Calculated properties

Calculations on MnFeCo3Ni2Pd (C2/c) with PET-OMat-S (machine-learned potential) yield a VRH shear modulus G of 76.85 GPa, a VRH Young's modulus of 200.3 GPa, a maximum phonon frequency at Γ (simulation cell) of 300.5 cm^-1, a total energy with respect to the P-1-ordered phase of -2.720 meV atom⁻¹, a Poisson's ratio (Voigt–Reuss–Hill average) of 0.303 and a longitudinal acoustic velocity (polycrystalline average) of 5.499 km s⁻¹.
With SevenNet-0 (machine-learned potential), we obtain for Sn3Si2 (Imma) a VRH shear modulus G of 15.50 GPa, a VRH Young's modulus of 42.32 GPa, a Poisson's ratio (Voigt–Reuss–Hill average) of 0.365, an empirically estimated Vickers hardness of 2.341 GPa, a longitudinal acoustic velocity (polycrystalline average) of 3.945 km s⁻¹ and a shear sound speed (polycrystalline) of 1.820 km s⁻¹.
With SevenNet-0 (machine-learned potential), we obtain for ScAuGa (P-62m) a VRH shear modulus G of 16.18 GPa, a VRH Young's modulus of 46.12 GPa, a C11 of 127.1 GPa, a C12 of 93.15 GPa, a C13 of 94.94 GPa and a C33 of 110.7 GPa.
With PET-OMAD-S (machine-learned potential), we obtain for NbPtAl (P-62m) a VRH shear modulus G of 66.34 GPa, a VRH Young's modulus of 178.0 GPa, a C11 of 272.3 GPa, a C12 of 166.7 GPa, a C13 of 147.1 GPa and a C33 of 228.8 GPa.
With SevenNet-0 (machine-learned potential), we obtain for Ge7C (Pm) (remark: doubtful: it relaxed to a cell whose proportions differ from the given one's by over 8%) a VRH shear modulus G of 19.61 GPa, a VRH Young's modulus of 52.78 GPa, a Poisson's ratio (Voigt–Reuss–Hill average) of 0.346, an empirically estimated Vickers hardness of 2.960 GPa, a longitudinal acoustic velocity (polycrystalline average) of 3.907 km s⁻¹ and a shear sound speed (polycrystalline) of 1.895 km s⁻¹.
Calculations on TaMoW2 (Fm-3m) with PET-MAD-S 1.6 (machine-learned potential) yield a VRH shear modulus G of 94.88 GPa, a VRH Young's modulus of 246.5 GPa, a C11 of 335.9 GPa, a C12 of 138.9 GPa, a C44 of 92.53 GPa and a Poisson's ratio (Voigt–Reuss–Hill average) of 0.299.
With SevenNet-l3i5 (machine-learned potential), we obtain for NaBaVF6 (P312) a VRH shear modulus G of 17.01 GPa, a VRH Young's modulus of 45.29 GPa, a C11 of 66.25 GPa, a C12 of 36.12 GPa, a C13 of 36.15 GPa and a C33 of 55.63 GPa.
With SevenNet-l3i5 (machine-learned potential), we obtain for K2NbVS4 (P-6m2) a VRH shear modulus G of 32.02 GPa, a VRH Young's modulus of 81.09 GPa, a C11 of 100.1 GPa, a C12 of 41.29 GPa, a C13 of 23.37 GPa and a C33 of 146.6 GPa.
Calculations on HfNb3C3Si (R3m) with MACE-MPA-0 (machine-learned potential) yield a VRH shear modulus G of 110.3 GPa, a VRH Young's modulus of 285.8 GPa, a C11 of 399.2 GPa, a C12 of 145.8 GPa, a C13 of 167.8 GPa and a C33 of 336.8 GPa.
With PET-OMat-S (machine-learned potential), we obtain for IrCu5 (R32) a VRH shear modulus G of 54.04 GPa, a VRH Young's modulus of 146.6 GPa, a C11 of 254.2 GPa, a C12 of 146.9 GPa, a C13 of 109.0 GPa and a C33 of 286.9 GPa.
Calculations on BaYPd4 (F-43m) with PET-OMAD-S (machine-learned potential) yield a VRH shear modulus G of 27.44 GPa, a VRH Young's modulus of 75.63 GPa, a C11 of 130.0 GPa, a C12 of 90.00 GPa, a C44 of 33.93 GPa and a Poisson's ratio (Voigt–Reuss–Hill average) of 0.378.
Calculations on Zr3PdNiCuAl3 (P-6) with MACE-MPA-0 (machine-learned potential) yield a VRH shear modulus G of 46.77 GPa, a VRH Young's modulus of 124.4 GPa, a C11 of 174.7 GPa, a C12 of 83.73 GPa, a C13 of 107.1 GPa and a C33 of 150.6 GPa.